Simulation summary

formula, symmetry, case, theory, remark, result
crystalline AlSb (F-43m) containing 6.25 Cd_Al impurities per hundred Al sites (1.1×10²¹ cm⁻³), -, "periodic array of neutral dopants, at the undoped r2SCAN+rVV10 lattice, no spin-orbit coupling", HSE06 on r²SCAN geometries, this method missed its lab check, hole conductivity effective mass 0.439 mₑ; unscreened free-carrier plasma energy 1.83 eV
"In-Ga-Zn oxide (amorphous, 2:1:3 metal atomic ratio)", -, "O atom (bonded to 4 Zn; 2.97 Å from the defect) at interstitial H (charge -1; as a hydroxyl; nearest metals Zn at 2.4 Å, Ga at 2.4 Å, Zn at 2.4 Å, Zn at 2.7 Å and Ga at 3.1 Å)", r2SCAN meta-GGA, "not checked against measurements; a learned potential made the glass; it may ionize in a larger cell; metals trap two of the electrons, and in HSE06 such forms are almost never as stable as charge +1; without the cell's charged background, about 0.2 eV higher per unit of positive charge; with the core hole its sign may differ", initial-state O 1s core-level shift (CLS) from the mean O binding energy in the defect-free film -0.18 eV; defect-induced initial-state shift in the O 1s binding energy of the same atom -0.28 eV
Ni2Al3, P-3m1, "iodine in an interstitial position (I(i)), another low site, I next to 6 Al and 4 Ni, host Al/Ni displaced off the lattice sites, 0.71 Å from the nearest ideal Al site", PBEsol on rescaled r²SCAN geometries, "not checked against measurements; the lowest interstitial has a host atom off its site, which may take a high barrier to reach", "ZPE-uncorrected site energy measured from the r2SCAN-preferred iodine site (coordination of 6 Ni and 6 Al, host aluminum displaced off the lattice sites) 0.11 eV"
polar o-Hf0.5Zr0.5O2 co-doped on the cation sublattice with Sr (6.25%) and Ta (12.5%), -, "stress-free, one quasi-random Hf13Zr13Ta4Sr2O64 cell", r2SCAN meta-GGA, not checked against measurements, calculated band gap Eg (counting any defect levels) 4.1 eV
surface reaction AlH2I* → AlH2* + I* over θ-CuAl2(101) (Al/Cu termination), -, -, r²SCAN+rVV10//rev-vdW-DF2, the same calculation in rev-vdW-DF2 missed its lab check; the saddle has no imaginary mode on a rigid slab; the top lies below the separated reactants or products, transition-state energy relative to the adsorbed reactant -0.10 eV; saddle-point energy with respect to the gaseous reactant -1.92 eV
a-SiO_x with x = 1.5 (simulation cell: Si44O66), -, "one N2 molecule, at one cell's bottleneck, in a ring of 6 Si and 6 O atoms, centred 2.18 Å from the nearest atom of the undisturbed glass, closest contact N to O 2.58 Å, at the transition state", r²SCAN+rVV10, the glass is a bond-switching model, highest harmonic frequency of the guest (host atoms fixed) 2490 cm-1; rigid-host harmonic frequency ω of guest mode 2 (in descending order of frequency) 280 cm-1; rigid-host harmonic frequency ω of guest mode 3 (in descending order of frequency) 260 cm-1; 4th highest guest harmonic frequency in the frozen-host approximation 230 cm-1; 5th highest guest harmonic frequency in the frozen-host approximation 210 cm-1
amorphous Ga-Zn oxide (Ga:Zn = 1:5), -, "O atom (bonded to 1 Ga and 3 Zn; 3.19 Å from the defect) at an O vacancy (charge 0; the missing O was bonded to 1 Ga and 3 Zn; nearest metals Zn at 1.4 Å, Zn at 1.8 Å, Zn at 1.9 Å, Ga at 3.0 Å and Zn at 3.4 Å)", HSE06 on r²SCAN geometries, such values missed their lab check; a learned potential made the glass; includes a lasting rearrangement of the glass, ¹⁷O quadrupolar coupling constant C_Q 2.16 MHz
"trimethylsilylated α-cristobalite SiO2(101) (2.4 OSiMe3/nm², 2.4 OH/nm²)", -, "S atom (bonded to O of the surface; accepting 2 H bonds from O) of adsorbed atomic S, coverage 0.61 per nm²", r²SCAN on r²SCAN+rVV10 geometries, "one of several forms of this termination; at best metastable, as a reacted form is lower", ground-state Bader charge of S -0.13 e
the aqueous cleavage of the Si-O bond of Si(OSiH3)(OH)2-OSiH3 (a cluster model of SiO2) by water, -, "no further explicit waters, etchant at 1 mol/L, associative path", ωB97M-V/SMD//B3LYP-D4, this method missed its lab check, "ΔE‡_elec(gas) contribution to ΔG‡ (25 °C) 95.1 kJ mol⁻¹; solvation part of ΔG_act (continuum model, T = 25 °C) 13.6 kJ mol⁻¹; vibrational zero-point term in the activation Gibbs energy at T = 25 °C 3.2 kJ mol⁻¹; finite-temperature enthalpy correction to the Gibbs free energy barrier (without ZPVE) at 25 °C -5.8 kJ mol⁻¹; entropic contribution (−TΔS‡) to the Gibbs free energy of activation at 25 °C 37.1 kJ mol⁻¹"
amorphous GaZnO_x (Ga/Zn = 2/1), -, "Ga atom (bonded to 5 O; 3.30 Å from the defect) at an O vacancy holding one H (charge +1; as H on metal; the missing O was bonded to 2 Ga and 1 Zn; nearest metals Ga at 1.7 Å, Zn at 2.0 Å, Ga at 2.5 Å, Zn at 2.9 Å and Ga at 3.1 Å)", r2SCAN meta-GGA, such values missed their lab check; a learned potential made the glass; includes a lasting rearrangement of the glass, ⁷¹Ga quadrupolar coupling constant C_Q 17.4 MHz; asymmetry parameter η of the electric field gradient tensor 0.28
anatase titanium dioxide, I4_1/amd, "titanium monovacancy (V(Ti)), net spin 2 μB at charge 0 and 1 μB at charge -1, in a metastable form at charge -1", HSE06 hybrid DFT, one charge is never the lowest (negative U); such values missed their lab check, "Franck–Condon shift dFC in charge state 0, from the geometry of charge state -1 1.62 eV; Huang-Rhys parameter for charge state 0, from the relaxed geometry of charge state -1 54; 1D effective phonon energy ħΩ, charge 0, 0/-1 CCD 27 meV; 1D effective phonon energy ħΩ, charge -1, 0/-1 CCD 43 meV"
IrO2, P42/mnm, "Re on Ir's site, rich limits set by the pure elements or spontaneous vacancies, ignoring other compounds", PBEsol on r²SCAN geometries, not checked against measurements, "solution energy of Re under Ir-rich conditions, relative to bulk Re -1.62 eV; solution energy of Re under O-rich conditions, relative to bulk Re -4.28 eV"
NH3-promoted aqueous hydrolysis of the Si-Si bond of SiHF2-SiH3 (Si cluster model), -, "3 further explicit waters, etchant at 1 mol/L, an alternative to the lowest path found, associative path", DLPNO-CCSD(T)/CBS//B3LYP-D4 plus ωB97M-V/SMD solvation, this method missed its lab check, activation free energy at 25 °C (largest rise from the reactants or any earlier minimum) 54.4 kJ mol⁻¹
Sc at the Σ3(110) twist GB in bcc Mo, -, "substituting for Mo, 4.75 solute atoms per nm²", LAK + Landauer transport, the same calculation in r2SCAN missed its lab check on pure metals' clean boundaries; the solute hardly binds there; the solute's site lies off the boundary plane; the solute changed the boundary's structure; may not be converged, solute-induced increase in specific grain boundary resistance 0.427 fΩ m²; resistance-area product 1.22 fΩ m²; average reflection probability R 57.5 %; Landauer–Büttiker conductance per unit area 0.4721 ×10¹⁵ S/m²
"Si(111)-2×2 with adatoms plus rest atoms, clean", -, "C atom (in CH3; bonded to 3 H, and to Si of the surface) of reacted GaMe3 (split into C2H6Ga (on Si) and CH3 (on Si)), coverage 0.65 per nm²", PBEsol ΔSCF on r²SCAN+rVV10 geometries, "its lab check passed, but had no case like this; the real surface's full reconstruction is left out; other products may be lower", "C 1s core-level binding energy (CLBE, from the surface's pre-adsorption vacuum level, aligned to one measured peak) 288.92 eV"
amorphous GaZnO_x (Ga/Zn = 5/1), -, "O atom (bonded to 2 Ga and 2 Zn; 2.90 Å from the defect) at interstitial H (charge +1; as a hydroxyl; nearest metals Ga at 2.4 Å, Zn at 2.5 Å, Zn at 2.5 Å, Ga at 2.6 Å and Ga at 2.8 Å)", HSE06 on r²SCAN geometries, such values missed their lab check; a learned potential made the glass, ¹⁷O quadrupolar coupling constant C_Q 3.86 MHz
Mg_Ga centre near the interface of Al2O3-capped GaN(0001), -, "6.2 Å into the GaN from interface 1, the Ga face, (0001), of GaN against Al2O3", HISS, one site in one model; the same calculation in HSE06 missed its lab check, (0/-1) charge transition level above the VBM of GaN 0.43 eV
zinc-blende Si0.5Ge0.5, -, "phosphorus–fluorine complex (P(Si)–F(i)), an ordered alloy, charge 0, Cs symmetry, local vibrational mode: the 5th highest of 7, in a phonon gap", r2SCAN meta-GGA, "its lab check passed, but had no case like this", harmonic vibrational wavenumber 268 cm-1; harmonic frequency with one ²⁸Si atom 1.83 Å from the defect's F replaced by ³⁰Si 266 cm-1
"In-Ga-Zn oxide (amorphous, 5:1:6 metal atomic ratio)", -, "In atom (bonded to 5 O at 2.08 to 2.38 Å), defect-free, quenched sample 6", LAK on r²SCAN geometries, "such values missed their lab check, which had only other elements; a learned potential made the glass", QCC C_Q for In-115 291 MHz
wurtzite GaN, P63mc, "Pt on Ga's site, charge +1, spin 1, about Cs symmetry, nucleus: Ga with 4 N at 1.93 to 1.96 Å, 3.18 Å from the atom with the most spin, mean of 2 alike", r²SCAN on HSE06 geometries, the ground state is unsure; the isotropic part lacks core polarization; in a test radical the isotropic part was over 25% off the all-electron value, ⁶⁹Ga isotropic hyperfine coupling -4.71 MHz; ⁶⁹Ga anisotropic hyperfine parameter b (A∥ = a + 2b) -1.13 MHz
beta-gallium oxide, C2/m, "iron–magnesium complex (Fe(Ga)–Mg(Ga)), in its lowest form at each charge", HSE06 hybrid DFT, the supercell may bias an open shell's anisotropy; not checked against measurements, "formation enthalpy change ΔHf of the defect (q = +1, EF = E_VBM) at -1.5% hydrostatic volumetric strain -19 meV; formation enthalpy change ΔHf of the defect (q = +1, EF = E_VBM) at +1.5% hydrostatic volumetric strain 12 meV; change in defect formation energy at -2% biaxial strain in the (001) plane for charge state +1, with the Fermi level at the VBM -62 meV; change in defect formation energy at +2% biaxial strain in the (001) plane for charge state +1, with the Fermi level at the VBM 104 meV; change in defect formation energy at -1% strain under uniaxial stress along [100], charge state +1, Fermi level at the VBM -14 meV; change in defect formation energy at +1% strain under uniaxial stress along [100], charge state +1, Fermi level at the VBM 14 meV"
a free-standing (001) film of 6 cation layers cut from monoclinic (P21/c) HfO2, -, "2×1 cell, bare, doped with 2 Lu for Hf and 1 O vacancy per 53 Å² cell, dopants in the second cation layer", r²SCAN+rVV10, not checked against measurements; includes a move of the O vacancy to the surface, mean doping-induced bond-vector change in cation layer 1 from the dopant-side face 0.67 Å; mean doping-induced bond-vector change in cation layer 2 from the dopant-side face 0.21 Å; mean doping-induced bond-vector change in cation layer 3 from the dopant-side face 0.09 Å; mean doping-induced bond-vector change in cation layer 4 from the dopant-side face 0.03 Å; mean doping-induced bond-vector change in cation layer 5 from the dopant-side face 0.02 Å; mean doping-induced bond-vector change in cation layer 6 from the dopant-side face 0.01 Å
H/Co(0001) with 19.0 H atoms nm⁻² adsorbed on the originally clean surface, -, "removal of one surface atom as Co(g), 0.63 nm² cell", RPBE//r²SCAN+rVV10, not checked against measurements; an upper bound, "lowest removal energy found among the sites, with any ligands supplied by the surface 5.67 eV"
"RuCl2(CO)3* + H* → RuCl(CO)3* + HCl* on RuAl(100) (Al termination, precovered with 13.0 H per nm²)", -, 1.07 nm² cell, RPBE//rev-vdW-DF2, "the layer rearranges into a higher form than its reference, and a lower one may exist; it may split as it lands; only an estimate, as no saddle converged", ΔE‡ from the separately adsorbed reactants 2.32 eV